{"formula": "delafossite GaCuO2", "case": "+0.8% uniaxial strain along [0001]", "xc": "GGA-PBEsol", "low-frequency dielectric constant": 11}
{"formula": "AgPtSrGe2", "sg": "I-4m2", "xc": "HSE", "lowest zone-center optical phonon frequency (negative if imaginary) [cm-1]": 35.15}